DFT results

Task: estimate the HSE06 hybrid DFT result for monoclinic Hf₂Mo₃Ge₄ (P2₁/c, #14).
Answer: DOS within ~0.4 eV of E_F 0.489 states/eV per atom

Task: estimate the rVV10 result for Ge substituting for Fe in ε-FeSi (P213) (1 in 16).
Answer: total magnetization of the cell 1.998 μB and largest local magnetic moment (spin contribution) 0.421 μB

Task: estimate the vdW-DF2 result for v_Ir× (site 3 of 3) in orthorhombic Ti₆WIr₅ (Cmmm, #65) (36-atom cell, from the pure elements) (remark: doubtful: it includes the strain energy of another functional's geometry).
Answer: E_form 0.8 eV

Task: estimate the HSE06 hybrid DFT result for the tetragonal TaRu₂ (001) surface (I4₁/amd, #141) (12.0 Å film).
Answer: DOS within ~0.2 eV of E_F 0.565 states/eV per atom

Q: What does BLYP give for the (100) surface of Sr2CaAu2 (P4/mbm) (12.1 Å film)?
A: The work function Φ is 1.3 eV.

Q: What does TM give for Sn_S in 1T-VS₂ (1 in 18) (remark: doubtful: it includes the strain energy of another functional's geometry)?
A: The energy of substitution is 1.5 eV.

Task: estimate the PET-MAD-S 1.6 (machine-learned potential) result for the orthorhombic Ba₂IrO₃ (010) surface (Immm, #71) (6.0 Å film).
Answer: surface formation energy 1.3 J/m2

Task: estimate the r2SCAN meta-GGA result for Mg_Ca in orthorhombic CaCu₂O₃ (Pmmn, #59) (1 in 8).
Answer: DOS within ~0.4 eV of E_F 0.279 states/eV per atom

Q: What does N12-SX give for the orthorhombic MgVO₃ (110) surface (Cmcm, #63) (4.7 Å film)?
A: The magnetization M is 0.2 μB per atom.

Task: estimate the r2SCAN meta-GGA result for Hf_Al in D03 Fe₃Al (1 in 8).
Answer: DOS within ~0.4 eV of E_F 0.712 states/eV per atom, spin polarisation of the electronic states near the Fermi level -49.50 %, total magnetization of the cell 59.26 μB and largest local magnetic moment (spin contribution) 2.733 μB

Q: What does r2SCAN+rVV10 give for v_Mn× in hexagonal LaMn₂Rh₃ (P6/mmm, #191) (36-atom cell)?
A: The DOS within ~0.4 eV of E_F is 0.708 states/eV per atom, the spin polarisation of the electronic states near the Fermi level is 8.67 %, the total magnetization of the cell is 41.77 μB and the largest local magnetic moment (spin contribution) is 3.774 μB.

Task: estimate the HSE06 hybrid DFT result for Fe_Si in orthorhombic Co₂Si (1 in 8) (remark: doubtful: it includes the strain energy of another functional's geometry).
Answer: energy of substitution 0.1 eV